DFT results

[r2SCAN] CuAu-type GaInAs2, Si–Zn defect pair (Si_In–Zn_Ga), In and Ga in alternate (001) planes (the real alloy is mostly random), charge 0, atom: As with 1 Si at 2.39 Å, 1 Ga at 2.52 Å, 1 Zn at 2.54 Å and 1 In at 2.65 Å, 2.4 Å from the defect: ground-state Bader charge of As = -0.75 e, change in As Bader charge relative to the perfect crystal = -0.06 e
[r2SCAN] zinc blende aluminum arsenide in F-43m, no. 216, Zn dopant on an Al site (Zn_Al), q = -1: mean QTAIM charge q(As) of 4 atoms 2.5 Å from the centre of the defect = -1.78 e, mean QTAIM charge q(Al) of 12 atoms 4.0 Å from the centre of the defect = 2.02 e
[r2SCAN] zinc-blende GaAs in F-43m, Zn on Ga's site next to interstitial H, charge 0, atom: As with 1 H at 1.52 Å and 3 Ga at 2.46 Å, 1.5 Å from the defect: ground-state Bader charge of As = -0.23 e, change in As Bader charge relative to the perfect crystal = 0.44 e